Computed values

## Cr3Al2Ge4 (No. 5), (20-1) facet
r2SCAN results
E_surf: 1.14 J m⁻²

## Mg3N2 (No. 167), (01-12) facet
r2SCAN results
E_surf: 1.39 J m⁻²

## Na2YScS4 (No. 166), (01-18) facet
r2SCAN results
E_surf: 0.47 J m⁻²

## La8Ga2Ti2O19 (No. 6), (010) facet
r2SCAN results
E_surf: 0.87 J m⁻²

## hexagonal ZrPt3, (20-21) facet
r2SCAN+rVV10 results
E_surf: 2.59 J m⁻²

## SrCa6Pd3O12 (P1), (1-10) surface
r2SCAN results
remark: may be polar
E_surf: 1.12 J m⁻²

## SiB2C4SOClF27 (No. 1), (102) facet
r2SCAN+D4 results
E_surf: 0.07 J m⁻²

## Cs5RbIn2Bi2As2 (No. 12), (001) facet
r2SCAN+rVV10 results
remark: may be polar
E_surf: 0.31 J m⁻²

## Ba6Y2CoTa3O18 (R-3), (10-17) surface, no spin
r2SCAN+rVV10 results
E_surf: 1.34 J m⁻²

## Ca3WO6 (P21/c), (10-1) surface
r2SCAN results
E_surf: 1.15 J m⁻²

## CuBe2BS4 (Pmn21), (010) surface
r2SCAN results
E_surf: 0.51 J m⁻²

## ThSn4 (No. 123), (001) facet
r2SCAN results
E_surf: 0.39 J m⁻²

## MnRuSn (No. 216), (211) facet
r2SCAN results
remark: perhaps lowered by a distortion
E_surf: 1.42 J m⁻²

## TcBr3 (No. 59), (001) facet
r2SCAN+rVV10 results
E_surf: 0.15 J m⁻²

## Ba6HfO8 (No. 225), (111) facet
r2SCAN results
E_surf: 0.69 J m⁻²

## Cu2Be11Te12 (P3m1), (0001) surface
r2SCAN results
E_surf: 0.15 J m⁻²

## Ni2Be3Si (No. 166), (11-20) facet, no spin
r2SCAN results
E_surf: 2.03 J m⁻²

## Ni2Cr2Ge2O9 (No. 165), (01-12) facet
r2SCAN results
E_surf: 1.47 J m⁻²

## TlBaLaSc2Se2S4 (No. 2), (01-1) facet
r2SCAN results
E_surf: 0.42 J m⁻²

## TlAgTe2 (No. 122), (102) facet
r2SCAN+rVV10 results
E_surf: 0.37 J m⁻²

## Y8Pt8O27 (No. 115), (112) facet
r2SCAN results
E_surf: 1.31 J m⁻²

## KBa2Bi2O7 (I4/mmm), (001) surface
r2SCAN results
E_surf: 0.53 J m⁻²

## Li12Ca2La2Te3 (P4/nmm), (001) surface
r2SCAN results
E_surf: 0.36 J m⁻²

## K6Ca4Mn10Sn3Sb7 (No. 99), (001) facet
PBEsol results
E_surf: 0.10 J m⁻²

## Cs2TlP7 (Cm), (201) surface
r2SCAN+rVV10 results
E_surf: 0.31 J m⁻²

## Si5As2 (No. 12), (101) facet
r2SCAN results
E_surf: 0.90 J m⁻²

## AgTe (No. 61), (100) facet
r2SCAN+rVV10 results
E_surf: 0.42 J m⁻²

## ZnMnS2 (No. 26), (120) facet
r2SCAN results
E_surf: 0.53 J m⁻²

## Pd3Zn2 (No. 65), (511) facet
r2SCAN results
E_surf: 1.37 J m⁻²

## KGeNbO5 (No. 14), (101) facet
r2SCAN results
E_surf: 0.82 J m⁻²

## NaLa2BiSeS (No. 164), (0001) facet
r2SCAN+rVV10 results
remark: may be polar
E_surf: 0.80 J m⁻²

## TiSi5O12 (C2), (101) surface
r2SCAN results
E_surf: 1.12 J m⁻²